Calculations on francium zinc fluoride (Fr2ZnF4) (space group I4/mmm) with PET-MAD-S 1.6 (machine-learned potential) (remark: without LO-TO splitting) yield a highest optical phonon frequency at Γ of 409 1/cm.

With HISS, we obtain for titanium rhodium silicide (Ti2RhSi2) (space group P4/mbm) a density of states within about 0.2 eV of the Fermi energy of 0.293 states/eV per atom.

With PBEsol, we obtain for beta-MoNi4 a lowest optical-branch frequency at the BZ center (negative for an imaginary mode) of 205.5 1/cm.

Calculations on Sc2SiO5 (space group I41/amd) with HSE06 yield a theoretical lowest direct band-gap energy E_dir of 4.620 eV.

Calculations on Cu2PbSe2Te (space group Imm2) with PBEsol yield a lowest optical-branch frequency at the BZ center (negative for an imaginary mode) of 33.41 1/cm.

With RPA@r2SCAN, we obtain for delafossite CoO2Pd (space group R-3m) an E_form of -0.95 eV atom⁻¹.

Calculations on SrLaPdIn intermetallic (space group F-43m) with PET-MAD-S 1.6 (machine-learned potential) yield a cell volume per atom of 28.2 Å^3/atom.

Calculations on Co4SnSi7 (space group P-43m) with r²SCAN yield a density of states within about 0.4 eV of the Fermi energy of 0.324 states/eV per atom, an arithmetic mean of the Voigt and Reuss shear moduli of 69.80 GPa, a Hill Young's modulus E_H of 185.7 GPa, a highest phonon frequency at q = 0 for the cell used in the calculation of 387.2 1/cm, an excess enthalpy over a mechanical mixture of Fm-3m CoSi2 and Fm-3m CoSn2 of 93.20 meV per atom and a ν_VRH of 0.330.

With PET-OMAD-S (machine-learned potential), we obtain for Pt2SSe (space group P-4m2) a lowest optical-branch frequency at the BZ center (negative for an imaginary mode) of 97.81 1/cm.

Calculations on Sc3PtRh2Ga3 (space group P-62m) with HSE06 yield a density of states within about 0.2 eV of the Fermi energy of 0.517 states/eV per atom.

With PBEsol, we obtain for CsLuSSe (space group R3m) an arithmetic mean of the Voigt and Reuss shear moduli of 25.45 GPa, a Hill Young's modulus E_H of 63.85 GPa, an elastic stiffness c11 of 75.79 GPa, an elastic stiffness c12 of 26.00 GPa and an elastic stiffness c13 of 23.62 GPa.

With r²SCAN, we obtain for Pt4Pd4MgCd (space group C2/m) a cell volume per atom of 15.5 Å^3/atom.

With r²SCAN, we obtain for lanthanum titanium oxide (La6Ti3O2) (space group I4/mmm) a density of states within about 0.4 eV of the Fermi energy of 1.071 states/eV per atom.

Calculations on YAuSi (space group P63mc) with BEEF-vdW (remark: without LO-TO splitting) yield a highest optical phonon frequency at Γ of 292 1/cm.

Experiment gives BaZrO3 (Pm-3m) an electronic permittivity of 4. With r²SCAN, we obtain for cubic BaZrO3 (space group Pm-3m) a lowest optical-branch frequency at the BZ center (negative for an imaginary mode) of 104.5 1/cm, an average high-frequency dielectric constant of 4.482, a directionally averaged long-wavelength refractive index of 2.117 and a Δn (n_e − n_o) of 0.000.

Calculations on Ti2InGa (space group P4/mmm) with optB86b-vdW yield a cell volume per atom of 17.0 Å^3/atom.